Calculated properties

transition-state theory on r2SCAN+rVV10 (no better than guessing on published processes) gives the initial uptake of bis(cyclopentadienyl)dimethylhafnium with no inhibitor on bare Cu(111) versus AlN(0001), with NH2 on three in four of the top Al atoms and NH3 on the rest (precursor pressure at the surface 10 Pa) (remark: this method missed its lab check on sticking probabilities; first steps on ideal surfaces, not a film's selectivity; the limits are for a further step that takes 1 s or no time; this approach missed its lab check on selectivity; uptake on AlN is rough; uptake on Cu(111) may be too high) a lower limit of log10 of the uptake rate on Cu(111) over that on AlN (150 °C) of 18.7, a lower limit of log10 of the uptake rate on Cu(111) over that on AlN (250 °C) of 15.3 and a lower limit of log10 of the uptake rate on Cu(111) over that on AlN (350 °C) of 13.0.